CoLi₄F₇ (F4̄3m, cubic), +0.75% (001) biaxial strain | GGA-PBE (remark: doubtful: the cells may differ in a second way, such as a distortion that only some of them made, so their differences needn't come from the stated change) | mean distance to the nearest neighbour: 1.857 Å | shortest distance from Li to its first shell of neighbours: 1.789 Å | longest distance from Li to its first shell of neighbours: 1.910 Å | strain normal to the (001) plane: -1.083 %